{"formula": "calcium cyanamide (CaCN₂)", "sg": "R3̄m, #166", "xc": "PBE0@PBE", "calculated band gap [eV]": 5.57}
{"formula": "WSeTe", "sg": "P3̄m1, #164", "xc": "PBE+rVV10L", "calculated band gap [eV]": 0.51}
{"formula": "FeNiB₂", "sg": "Amm2, #38", "xc": "BLYP", "calculated band gap [eV]": 0.00}
{"formula": "RuRh", "sg": "C2/m, #12", "case": "(001) face, 16.5 Å thin film", "xc": "PBEsol", "calculated band gap [eV]": 0.00}
{"formula": "La₉Pd₅Pt", "sg": "P1, #1", "xc": "r2SCAN", "calculated band gap [eV]": 0.00}
{"formula": "potassium triselenide (K₂Se₃)", "sg": "Cmc2₁, #36", "case": "(110) face, 17.9 Å thin film", "xc": "WC", "calculated band gap [eV]": 0.78}
{"formula": "ZrSn₃Se₈", "sg": "P3̄m1, #164", "case": "isolated sheet, number of layers: 2", "xc": "LAK", "calculated band gap [eV]": 0.76}
{"formula": "Pb₃SSeTe", "sg": "P3m1, #156", "xc": "HSE06@PBE", "calculated band gap [eV]": 0.70}
{"formula": "PtCoOSe", "sg": "R3m, #160", "case": "(112̄0) face, 4.6 Å thin film", "xc": "PBE", "calculated band gap [eV]": 0.00}
{"formula": "AgCrTe₂", "sg": "P3̄m1, #164", "case": "(112̄0) face, 4.2 Å thin film", "xc": "HSE06", "calculated band gap [eV]": 0.00}
{"formula": "La3Y", "sg": "P63/mmc", "case": "(0001) surface, 9.0 Å film", "experimental value": "bulk La3Y (hexagonal): band gap 0 eV (a metal, no gap)", "xc": "PBE", "calculated band gap [eV]": 0.00}
{"formula": "6R-calcium digermanide", "sg": "R3̄m, #166", "xc": "HSE06", "calculated band gap [eV]": 0.00}